compound	system	theory	remark	log10 of the surface mass-transport diffusivity δD in cm³/s at 100 °C (across [010], stoichiometric crystal)	log10 of the surface mass-transport diffusivity δD in cm³/s at 300 °C (across [010], stoichiometric crystal)	log10 of the surface mass-transport diffusivity δD in cm³/s at 400 °C (across [010], stoichiometric crystal)
Si vacancy on the Si-terminated (101) surface of C11b MoSi2	bulk-terminated, minimum-surface-energy termination	RPBE + transition-state theory with r²SCAN vibrations	the same calculation in r2SCAN missed its lab check on pure metals' adatoms; this ideal face wouldn't be stable in equilibrium; may not be converged with the cell's size	-47.0	-33.5	-29.7